Calculated properties

* Ta (space group Im-3m, no. 229), Ta interstitial at a ⟨100⟩ edge dislocation, Burgers vector ⟨100⟩, line along ⟨011⟩, glide plane (011), one defect per 9.3 Å of line: r2SCAN on PBEsol geometries (remark: this method missed its lab check; may not be converged with the cell's size) binding energy to the dislocation (positive if they attract) 5.12 eV
* SiC (space group F-43m), interstitial Al at the C core of the Lomer edge dislocation, Burgers vector 1/2⟨110⟩, line along ⟨110⟩, glide plane (001), core structure: 5/7 ring, one defect per 12.3 Å of line: r²SCAN (remark: this method missed its lab check in Si; the crystal between the cell's cores is strongly sheared) binding energy to the dislocation (positive if they attract, Fermi level 0.34 eV above the valence band) 2.09 eV, binding energy to the dislocation (positive if they attract, Fermi level 1.66 eV above the valence band) 5.02 eV
* indium phosphide InP (space group F-43m, no. 216), Sb substituting for P at the P core of a 30° Shockley partial, Burgers vector 1/6⟨112⟩, line along ⟨110⟩, glide plane (111), core structure: glide set, with its core atoms paired along the line, one defect per 16.7 Å of line: HSE06 on r2SCAN geometries (remark: the same calculation in r2SCAN missed its lab check in Si) binding energy to the dislocation (positive if they attract, charge 0) 0.27 eV
* gallium arsenide GaAs (space group F-43m, no. 216), substitutional Ti on the Ga site at the As-core 30° Shockley partial, Burgers vector 1/6⟨112⟩, line along ⟨110⟩, glide plane (111), core structure: glide set, with its core atoms paired along the line, one defect per 16.0 Å of line: r²SCAN (remark: this method missed its lab check in Si; includes the potential of a charged line, which depends on the cell) binding energy to the dislocation (positive if they attract, Fermi level at mid-gap, charge -2 at the core and 0 in the bulk) 0.58 eV, binding energy to the dislocation (positive if they attract, charge -1) 1.32 eV
* gallium antimonide GaSb (space group F-43m, no. 216), Fe substituting for Ga at the Ga core of a 90° Shockley partial, Burgers vector 1/6⟨112⟩, line along ⟨110⟩, glide plane (111), core structure: glide set, with the double-period reconstruction, one defect per 17.3 Å of line: dielectric-dependent r2SCAN hybrid on r2SCAN geometries (remark: the same calculation in r2SCAN missed its lab check in Si; includes the potential of a charged line, which depends on the cell; an electronic state is unsure) binding energy to the dislocation (positive if they attract, charge -1) 0.10 eV
* AlAs (space group F-43m), C on As's site at the Al core of the 30° Shockley partial, Burgers vector 1/6⟨112⟩, line along ⟨110⟩, glide plane (111), core structure: glide set, with its core atoms paired along the line, one defect per 16.1 Å of line: HSE06 on r2SCAN geometries (remark: the same calculation in r2SCAN missed its lab check in Si; includes the potential of a charged line, which depends on the cell) binding energy to the dislocation (positive if they attract, Fermi level 0.86 eV above the valence band) 1.04 eV, binding energy to the dislocation (positive if they attract, Fermi level 1.83 eV above the valence band) 0.15 eV
* zinc oxide ZnO (space group P63mc, no. 186), Na substituting for Zn at a mixed (a+c) threading dislocation, Burgers vector 1/3⟨11-23⟩, line along [0001], glide plane (1-100), lowest core structure found, one defect per 10.4 Å of line: HSE06 on r2SCAN geometries (remark: the same calculation in r2SCAN missed its lab check in Si; may not be converged with the cell's size) binding energy to the dislocation (positive if they attract, charge -1) 0.75 eV
* GaN (space group P63mc), Cu on Ga's site at the threading screw (c-type) dislocation, Burgers vector [0001], line along [0001], lowest core structure found, one defect per 10.4 Å of line: r²SCAN (remark: this method missed its lab check in Si) binding energy to the dislocation (positive if they attract, Fermi level 1.02 eV above the valence band) 3.63 eV, binding energy to the dislocation (positive if they attract, Fermi level 2.25 eV above the valence band) 2.20 eV
* Si (space group Fd-3m, no. 227), substitutional Be on the Si site at a perfect screw dislocation, Burgers vector 1/2⟨110⟩, line along ⟨110⟩, core structure: glide set, reconstructed with a double period, one defect per 15.4 Å of line: HSE06 on r2SCAN geometries (remark: the same calculation in r2SCAN missed its lab check) binding energy to the dislocation (positive if they attract, Fermi level 0.22 eV above the valence band) 0.90 eV, binding energy to the dislocation (positive if they attract, Fermi level 0.95 eV above the valence band) 0.30 eV
* GaP (space group F-43m), Zn on Ga's site at the P core of the Lomer edge dislocation, Burgers vector 1/2⟨110⟩, line along ⟨110⟩, glide plane (001), core structure: 5/7 ring, one defect per 15.4 Å of line: dielectric-dependent r2SCAN hybrid on r2SCAN geometries (remark: the same calculation in r2SCAN missed its lab check in Si; includes the potential of a charged line, which depends on the cell; the crystal between the cell's cores is strongly sheared) binding energy to the dislocation (positive if they attract, charge -1) 0.82 eV
* zinc selenide ZnSe (space group F-43m, no. 216), As substituting for Se at the Se core of a 30° Shockley partial, Burgers vector 1/6⟨112⟩, line along ⟨110⟩, glide plane (111), lowest core structure found, one defect per 16.0 Å of line: HSE06 on r2SCAN geometries (remark: the same calculation in r2SCAN missed its lab check in Si; includes the potential of a charged line, which depends on the cell) binding energy to the dislocation (positive if they attract, Fermi level at mid-gap, charge +1 at the core and -1 in the bulk) 1.18 eV, binding energy to the dislocation (positive if they attract, charge +1) 3.10 eV, binding energy to the dislocation (positive if they attract, charge -1) -0.24 eV
* Au (space group Fm-3m), Ta on Au's site at the 1/2⟨110⟩ 60° dislocation, Burgers vector 1/2⟨110⟩, line along ⟨110⟩, glide plane (111), one defect per 8.7 Å of line: RPBE on PBEsol geometries (remark: the same calculation in r2SCAN missed its lab check in other metals; only the best place tried, as it's hardly bound or is repelled) binding energy to the dislocation (positive if they attract) -0.05 eV
* Mo (space group Im-3m, no. 229), Pt replacing Mo at a ⟨100⟩ dislocation of edge character, Burgers vector ⟨100⟩, line along ⟨011⟩, glide plane (011), one defect per 8.9 Å of line: RPBE on PBEsol geometries (remark: the same calculation in r2SCAN missed its lab check in other metals) binding energy to the dislocation (positive if they attract) 1.33 eV
* AlP (space group F-43m), interstitial Zn at the P core of the 30° Shockley partial, Burgers vector 1/6⟨112⟩, line along ⟨110⟩, glide plane (111), core structure: glide set, with its core atoms paired along the line, one defect per 15.5 Å of line: r²SCAN (remark: this method missed its lab check in Si) binding energy to the dislocation (positive if they attract, charge 0) 3.11 eV
* aluminum nitride AlN (space group P63mc, no. 186), Ga_Al at the perfect basal screw dislocation, Burgers vector 1/3⟨11-20⟩, line along ⟨11-20⟩, core structure: shuffle set, in the middle of a six-membered ring, one defect per 12.4 Å of line: r²SCAN (remark: this method missed its lab check in Si) binding energy to the dislocation (positive if they attract, Fermi level 0.28 eV above the valence band) 0.24 eV, binding energy to the dislocation (positive if they attract, Fermi level 4.6 eV above the valence band) 1.24 eV
* Ge (space group Fd-3m, no. 227), Zn dopant at an Ge lattice site, 1/2⟨110⟩{001} Lomer edge dislocation,, Burgers vector 1/2⟨110⟩, line along ⟨110⟩, glide plane (001), core structure: 5/7 ring, one defect per 16.1 Å of line: r²SCAN (remark: this method missed its lab check in Si; the clean dislocation would itself be charged; the crystal between the cell's cores is strongly sheared) binding energy to the dislocation (positive if they attract, charge -2) 0.96 eV
* AlSb (space group F-43m), Fe on Al's site at the Sb core of the 30° Shockley partial, Burgers vector 1/6⟨112⟩, line along ⟨110⟩, glide plane (111), core structure: glide set, with its core atoms paired along the line, one defect per 17.5 Å of line: r²SCAN (remark: this method missed its lab check in Si; includes the potential of a charged line, which depends on the cell) binding energy to the dislocation (positive if they attract, Fermi level 0.14 eV above the valence band) 0.23 eV, binding energy to the dislocation (positive if they attract, Fermi level 0.78 eV above the valence band) 0.50 eV
* W (space group Im-3m, no. 229), Sn replacing W at a ⟨100⟩ dislocation of edge character, Burgers vector ⟨100⟩, line along ⟨011⟩, glide plane (011), one defect per 8.9 Å of line: GGA-PBEsol (remark: the same calculation in r2SCAN missed its lab check) binding energy to the dislocation (positive if they attract) 1.80 eV
* Pt (space group Fm-3m), Nb on Pt's site at the 1/2⟨110⟩ 60° dislocation, Burgers vector 1/2⟨110⟩, line along ⟨110⟩, glide plane (111), one defect per 8.3 Å of line: r2SCAN on PBEsol geometries (remark: this method missed its lab check in other metals) binding energy to the dislocation (positive if they attract) 0.08 eV
* Cu (space group Fm-3m), Sc on Cu's site at the 1/2⟨110⟩ 60° dislocation, Burgers vector 1/2⟨110⟩, line along ⟨110⟩, glide plane (111), one defect per 7.6 Å of line: GGA-PBEsol (remark: the same calculation in r2SCAN missed its lab check) binding energy to the dislocation (positive if they attract) 0.48 eV
* C (space group Fd-3m), interstitial C at the 30° Shockley partial, Burgers vector 1/6⟨112⟩, line along ⟨110⟩, glide plane (111), core structure: glide set, with its core atoms paired along the line, one defect per 10.1 Å of line: r²SCAN (remark: this method missed its lab check in Si) binding energy to the dislocation (positive if they attract, charge 0) 4.72 eV, binding energy to the dislocation (positive if they attract, charge +1) 4.40 eV, binding energy to the dislocation (positive if they attract, charge -1) 5.34 eV
* Nb (space group Im-3m, no. 229), substitutional Ar on the Nb site at the 1/2⟨111⟩ edge dislocation, Burgers vector 1/2⟨111⟩, line along ⟨112⟩, glide plane (110), one defect per 8.0 Å of line: r2SCAN on PBEsol geometries (remark: this method missed its lab check in other metals) binding energy to the dislocation (positive if they attract) 1.12 eV
* B1 N1 (space group F-43m, no. 216), substitutional C on the B site at a perfect screw dislocation, Burgers vector 1/2⟨110⟩, line along ⟨110⟩, lowest core structure found, one defect per 10.2 Å of line: dielectric-dependent r2SCAN hybrid on r2SCAN geometries (remark: the same calculation in r2SCAN missed its lab check in Si) binding energy to the dislocation (positive if they attract, Fermi level at mid-gap, charge -1 at the core and +1 in the bulk) 1.19 eV